{"formula": "interstitial hydrogen in amorphous indium gallium oxide (In:Ga = 1:1)", "xc": "HSE06 (relaxed in HSE06)", "remark": "a learned potential made the glass; not checked against measurements; the RPA puts such levels lower in energy; some of its traps are shallow in r2SCAN, and may ionise in a larger cell", "spread (1σ) of the +1/-1 defect transition level over sites [eV]": 0.17, "σ of ε(+1/-1) over sites, after any downhill hop at each charge [eV]": 0.16}
{"formula": "diamond-cubic Ge", "sg": "Fd-3m", "case": "interstitial O, in its lowest form at each charge", "xc": "r2SCAN", "relaxation volume ΔV_rel of the 0 charge state [Å^3]": 13.8, "lower bound over defect orientations of the formation energy change per unit tensile biaxial strain in the (001) plane, defect charge 0 [meV/%]": -82, "upper bound over defect orientations of the formation energy change per unit tensile biaxial strain in the (001) plane, defect charge 0 [meV/%]": -77, "strain sensitivity of the defect formation energy under [110] uniaxial tensile stress, signed minimum over orientations (q = 0) [meV/%]": -78, "rate of change of the formation energy with uniaxial-stress tensile strain along [110], q = 0, highest value over orientations [meV/%]": -1}